Task: estimate the PET-OMat-S (machine-learned potential) result for the Ga_Al× defect in ordered Mg3Ga0.5Al0.5 in P4/mmm, no. 123 (64-site supercell, all Δμ = 0 relative to the elemental phases).
Answer: defect formation energy -0.3 eV

Q: What does PBEsol+D3(BJ) give for the F_i× defect in La2H2Cl3I in P3m1, no. 156 (32-site supercell, all Δμ = 0 relative to the elemental phases) (remark: doubtful: it includes the strain energy of another functional's geometry)?
A: The defect formation energy is -1.5 eV.

Q: What does BEEF-vdW give for the V_Tl× defect (site 2 of 2) in Tl6SI4 in P4/mnc, no. 128 (44-site supercell, all Δμ = 0 relative to the elemental phases) (remark: doubtful: it includes the strain energy of another functional's geometry)?
A: The defect formation energy is 1.8 eV.

Q: What does OFR2 give for the In_i× defect in ordered InP0.5As0.375Sb0.125 in P3m1, no. 156 (48-site supercell, all Δμ = 0 relative to the elemental phases) (remark: doubtful: it includes the strain energy of another functional's geometry)?
A: The defect formation energy is 1.9 eV.

Task: estimate the LDA result for the V_Nb× defect in ZnNbTi2 in P4/mmm, no. 123 (32-site supercell, all Δμ = 0 relative to the elemental phases) (remark: doubtful: it includes the strain energy of another functional's geometry).
Answer: defect formation energy 2.5 eV

Task: estimate the TM result for the Cl_i× defect in RhNiKCl6 in P312, no. 149 (27-site supercell, all Δμ = 0 relative to the elemental phases) (remark: doubtful: it includes the strain energy of another functional's geometry).
Answer: defect formation energy 0.7 eV

Q: What does PET-OMat-S (machine-learned potential) give for a neutral Te vacancy (site 1 of 3) in Cd5ZnSe3Te3 in P3m1 (36-atom cell, from the pure elements)?
A: The defect formation energy is 2.2 eV.

Q: What does r2SCAN+SOC give for the V_La× defect (12-fold site) in Pd5La2Si2 in P4/mmm, no. 123 (36-site supercell, all Δμ = 0 relative to the elemental phases) (remark: doubtful: it includes the strain energy of another functional's geometry)?
A: The defect formation energy is 4.0 eV.

Task: estimate the HSE06+D3(BJ) result for a neutral Cd-on-Sn antisite (site 1 of 2) in CdSnO2 in Pmm2 (24-atom cell, from the pure elements) (remark: doubtful: it includes the strain energy of another functional's geometry).
Answer: defect formation energy 1.5 eV

Task: estimate the r2SCAN result for the Cu_i× defect in CuPtSrAs2 in P4/nmm, no. 129 (30-site supercell, all Δμ = 0 relative to the elemental phases).
Answer: defect formation energy 1.8 eV

Task: estimate the PBEsol result for the N_i× defect in ordered Sc0.5In0.375Al0.125N in Pm, no. 6 (32-site supercell, all Δμ = 0 relative to the elemental phases).
Answer: defect formation energy 2.9 eV

Task: estimate the PBEsol result for the V_Fe× defect in Ni9Fe2Ta in P4/mmm, no. 123 (48-site supercell, all Δμ = 0 relative to the elemental phases).
Answer: defect formation energy 1.6 eV

Task: estimate the r2SCAN result for the V_Sc× defect in GaCoSc2 in P4/mmm, no. 123 (32-site supercell, all Δμ = 0 relative to the elemental phases).
Answer: defect formation energy 2.9 eV

Q: What does r2SCAN+SOC give for the V_N× defect (next to 6 Ti) in NbTi4CN4 in I4/mmm, no. 139 (50-site supercell, all Δμ = 0 relative to the elemental phases) (remark: doubtful: it includes the strain energy of another functional's geometry)?
A: The defect formation energy is 2.9 eV.

Task: estimate the HSE06 result for the Tl_Pd× defect in PdTl2Br4 in P4/mmm, no. 123 (28-site supercell, all Δμ = 0 relative to the elemental phases).
Answer: defect formation energy 0.5 eV

Q: What does PBEsol give for the Sb_Ca× defect in InPd4Ca2Sb3 in P-4m2, no. 115 (30-site supercell, all Δμ = 0 relative to the elemental phases)?
A: The defect formation energy is 2.6 eV.

Q: What does rVV10 give for the Mo_S× defect (site 6 of 7) in Mo3TiS7Te in P3m1, no. 156 (36-site supercell, all Δμ = 0 relative to the elemental phases)?
A: The defect formation energy is 4.9 eV.

Task: estimate the r2SCAN result for the In_Al× defect (site 2 of 2) in Al2InSc4N7 in Cm, no. 8 (42-site supercell, all Δμ = 0 relative to the elemental phases).
Answer: defect formation energy 3.0 eV

Task: estimate the PBEsol result for the Bi_I× defect in a sheet of ordered BiOBr0.5I0.5 (24-site supercell, all Δμ = 0 relative to the elemental phases) (remark: doubtful).
Answer: defect formation energy 3.2 eV

Task: estimate the AM05 result for a neutral O interstitial in Ca3Cu2O5 in Immm (50-atom cell, from the pure elements) (remark: doubtful: it includes the strain energy of another functional's geometry).
Answer: defect formation energy 0.6 eV

Q: What does HSE06 give for the In_Pd× defect (site 1 of 2) in In6Pd6Ca in C2/m, no. 12 (26-site supercell, all Δμ = 0 relative to the elemental phases) (remark: doubtful: it includes the strain energy of another functional's geometry)?
A: The defect formation energy is 0.8 eV.

Task: estimate the r2SCAN result for a neutral Ni vacancy in RhNiAuIn in F-43m (32-atom cell, from the pure elements).
Answer: defect formation energy 0.0 eV

Q: What does HSE06 give for a neutral Te interstitial in MgCd2Se2Te in P3m1 (24-atom cell, from the pure elements) (remark: doubtful: it includes the strain energy of another functional's geometry)?
A: The defect formation energy is 2.2 eV.

Q: What does r2SCAN+SOC give for the V_In× defect in GaIn2Ag9 in P4/mmm, no. 123 (24-site supercell, all Δμ = 0 relative to the elemental phases) (remark: doubtful: it includes the strain energy of another functional's geometry)?
A: The defect formation energy is 0.8 eV.